Simulation summary

Crystal; Space group; Theory; Remark; Result; experiment
monoclinic Ge3 Si1 Sn2; Cm; DFT (PBE); -; "density 4.947 g/cm³; mean distance to the nearest neighbour 2.525 Å; lattice constant a 14.03 Å; lattice constant b 4.236 Å; lattice constant c 6.030 Å; β of the conventional cell 115.1 °"; -
Hf3CoRu2B3; Amm2; DFT (PBEsol); -; "density 12.44 g/cm³; mean distance to the nearest neighbour 2.341 Å; lattice constant a 3.191 Å; lattice constant b 11.07 Å; lattice constant c 6.267 Å; mean distance from Ru to its 12 nearest neighbours 2.607 Å"; -
ZnGeO3 ilmenite; -; DFT (PBE); -; "density 5.970 g/cm³; mean distance to the nearest neighbour 1.926 Å; lattice constant a 5.045 Å; lattice constant c 14.08 Å; mean distance from Ge to its 6 nearest neighbours 1.932 Å"; a = 4.957, c = 13.86 Å (ilmenite type, high-pressure phase)
L12 AgAu3; Pm-3m; DFT (PBE); -; "density 16.25 g/cm³; mean distance to the nearest neighbour 2.933 Å; lattice constant a 4.148 Å; mean distance from Au to its 12 nearest neighbours 2.933 Å; mean distance from Ag to its 12 nearest neighbours 2.933 Å"; -
monoclinic Al2 In1 N6 Sc2 Y1; C2; DFT (PBE); -; "density 5.256 g/cm³; mean distance to the nearest neighbour 2.141 Å; lattice constant a 5.539 Å; lattice constant b 9.524 Å; lattice constant c 5.536 Å; β of the conventional cell 111.0 °"; -
monoclinic O8 Ta1 Ti1 V2; Pm; DFT (r2SCAN); -; "density 5.964 g/cm³; mean distance to the nearest neighbour 1.918 Å; lattice constant a 4.627 Å; lattice constant b 2.973 Å; lattice constant c 9.284 Å; β of the conventional cell 90.80 °"; -
orthorhombic Hf2 In1 O6 Tl1; Amm2; DFT (PBEsol); -; "density 6.591 g/cm³; mean distance to the nearest neighbour 2.027 Å; lattice constant a 7.109 Å; lattice constant b 6.069 Å; lattice constant c 9.017 Å; mean distance from Hf to its 4 nearest neighbours 1.953 Å"; -
tetragonal ordered Ba0.5Ca0.5ZrO3; I-42m; DFT (r2SCAN); -; "density 5.412 g/cm³; mean distance to the nearest neighbour 2.205 Å; mean distance from Ba to its 12 nearest neighbours 2.939 Å; mean distance from Ca to its 12 nearest neighbours 2.919 Å"; -
Be4Zn6Se3STe6; Pm; DFT (PBE); -; "density 5.029 g/cm³; mean distance to the nearest neighbour 2.410 Å; lattice constant a 7.071 Å; lattice constant b 4.096 Å; lattice constant c 16.84 Å; β of the conventional cell 98.00 °"; -
body-centered tetragonal In; -; DFT (PBE); -; "density 6.949 g/cm³; mean distance to the nearest neighbour 3.359 Å"; density = 7.286 g/cm³ (298 K)
HfZr3O8; I-42m; DFT (PBEsol); -; "density 7.272 g/cm³; mean distance to the nearest neighbour 2.072 Å; lattice constant a 5.062 Å; lattice constant c 10.34 Å; mean distance from Hf to its 4 nearest neighbours 2.070 Å; mean distance from Zr to its 4 nearest neighbours 2.072 Å"; -
cubic ordered Zr0.75Ti0.25CoSb; P-43m; DFT (r2SCAN); -; "density 7.958 g/cm³; mean distance to the nearest neighbour 2.591 Å; lattice constant a 6.018 Å; mean distance from Ti to its 4 nearest neighbours 2.562 Å; mean distance from Zr to its 4 nearest neighbours 2.620 Å"; -
Na3AsS2Se2; P21; DFT (PBEsol); -; "density 3.324 g/cm³; mean distance to the nearest neighbour 2.490 Å; lattice constant a 7.160 Å; lattice constant b 7.122 Å; lattice constant c 7.173 Å; β of the conventional cell 91.96 °"; -
Zr5AuSn3; P63/mcm; DFT (PBE); -; "density 8.459 g/cm³; mean distance to the nearest neighbour 2.923 Å; lattice constant a 8.771 Å; lattice constant c 5.947 Å; mean distance from Au to its 8 nearest neighbours 2.884 Å"; -
rhombohedral ordered In0.5GaAl0.5O3; R3; DFT (PBEsol); -; "density 6.232 g/cm³; mean distance to the nearest neighbour 1.934 Å; lattice constant a 5.084 Å; lattice constant c 13.47 Å; mean distance from Ga to its 6 nearest neighbours 2.011 Å; mean distance from In to its 6 nearest neighbours 2.175 Å"; -
tetragonal Cs1 Er1 S4; P4/nbm; DFT (PBEsol); not the ground state; "density 4.882 g/cm³; mean distance to the nearest neighbour 2.453 Å; lattice constant a 5.834 Å; lattice constant c 8.562 Å; mean distance from S to its nearest neighbour 2.097 Å"; -
MgCuCr4Se8; F-43m; DFT (PBE); -; "density 5.189 g/cm³; mean distance to the nearest neighbour 2.502 Å; lattice constant a 10.59 Å; mean distance from Cu to its 4 nearest neighbours 2.446 Å; mean distance from Mg to its 4 nearest neighbours 2.530 Å"; -
trigonal As1 Sb6 Si1 Zr10; P-31m; DFT (LDA); -; "density 8.031 g/cm³; mean distance to the nearest neighbour 2.791 Å; lattice constant a 8.503 Å; lattice constant c 5.766 Å; mean distance from Si to its 8 nearest neighbours 2.709 Å; mean distance from As to its 8 nearest neighbours 2.718 Å"; -
monoclinic Au1 Cs1 Li2 S2; C2/m; DFT (PBE); -; "density 3.433 g/cm³; mean distance to the nearest neighbour 2.534 Å; lattice constant a 9.729 Å; lattice constant b 5.896 Å; lattice constant c 6.879 Å; β of the conventional cell 90.07 °"; -
HfZrTi2O8; P1; DFT (PBEsol); doubtful: the pseudopotential, basis or grid may have caused an error; "density 6.328 g/cm³; lattice constant a 4.944 Å; lattice constant b 4.952 Å; lattice constant c 5.323 Å; mean distance from Hf to its 7 nearest neighbours 2.134 Å"; -
tetragonal Al1 B1 Cu2 Se4; I-4; DFT (LDA); -; "density 5.410 g/cm³; mean distance to the nearest neighbour 2.182 Å; lattice constant a 5.330 Å; lattice constant c 10.39 Å; mean distance from B to its 4 nearest neighbours 2.068 Å; mean distance from Al to its 4 nearest neighbours 2.388 Å"; -
rhombohedral ordered MoSe1.75S0.25; R3m; PBE+D3(BJ); -; "density 6.910 g/cm³; mean distance to the nearest neighbour 2.483 Å; lattice constant a 6.532 Å; lattice constant c 18.90 Å; mean distance from S to its 3 nearest neighbours 2.403 Å; mean distance from Se to its 3 nearest neighbours 2.528 Å"; -
orthorhombic Al1 Ga4 In1 N6; Cmm2; rVV10; -; "density 6.004 g/cm³; mean distance to the nearest neighbour 1.961 Å; lattice constant c 5.241 Å; mean distance from In to its 3 nearest neighbours 2.115 Å"; -
Co2RuAl3; P-3m1; DFT (PBEsol); -; "density 6.949 g/cm³; mean distance to the nearest neighbour 2.459 Å; lattice constant a 4.069 Å; lattice constant c 4.997 Å; mean distance from Ru to its 8 nearest neighbours 2.505 Å; mean distance from Co to its 8 nearest neighbours 2.489 Å"; -
perovskite CaZrS3; -; DFT (PBE); -; "density 3.369 g/cm³; mean distance to the nearest neighbour 2.610 Å; lattice constant a 7.070 Å; lattice constant b 9.645 Å; lattice constant c 6.577 Å; mean distance from S to its 3 nearest neighbours 2.659 Å"; -
KAgCu6O4; R-3m; DFT (PBEsol); -; "density 5.440 g/cm³; mean distance to the nearest neighbour 1.906 Å; lattice constant a 5.989 Å; lattice constant c 17.46 Å; mean distance from Ag to its 2 nearest neighbours 2.288 Å"; -
monoclinic Bi1 La1 O6 Sc1 Ti1; Pm; DFT (PBEsol); -; "density 6.338 g/cm³; mean distance to the nearest neighbour 1.998 Å; lattice constant a 5.181 Å; lattice constant b 3.519 Å; lattice constant c 7.713 Å; β of the conventional cell 90.21 °"; -
monoclinic O8 Ta1 V3; C2/m; DFT (PBE); -; "density 6.030 g/cm³; mean distance to the nearest neighbour 1.964 Å; lattice constant a 9.304 Å; lattice constant b 5.863 Å; lattice constant c 4.662 Å; β of the conventional cell 90.34 °"; -
Mn2Fe5Co; C2/m; DFT (PBEsol); -; "density 8.619 g/cm³; mean distance to the nearest neighbour 2.396 Å; lattice constant a 5.590 Å; lattice constant b 7.893 Å; lattice constant c 4.792 Å; β of the conventional cell 125.3 °"; -
MnTiO3-I; -; DFT (PBEsol); not the ground state; "density 4.747 g/cm³; mean distance to the nearest neighbour 1.925 Å; lattice constant a 5.107 Å; lattice constant c 14.01 Å; mean distance from Mn to its 6 nearest neighbours 2.142 Å"; density = 4.54 g/cm³ (pyrophanite), a = 5.14, c = 14.36 Å (E2_2 (ilmenite type))
TiHfTaNbO8; P-1; DFT (PBE); -; "density 7.255 g/cm³; mean distance to the nearest neighbour 2.027 Å; lattice constant a 4.808 Å; lattice constant b 5.725 Å; lattice constant c 5.735 Å; mean distance from Hf to its 6 nearest neighbours 2.090 Å"; -
trigonal Au2 Cu2 In3 Sn1; P3m1; DFT (PBEsol); -; "density 10.21 g/cm³; mean distance to the nearest neighbour 2.655 Å; lattice constant a 4.209 Å; lattice constant c 10.44 Å; mean distance from Sn to its 6 nearest neighbours 2.762 Å; mean distance from In to its 6 nearest neighbours 2.760 Å"; -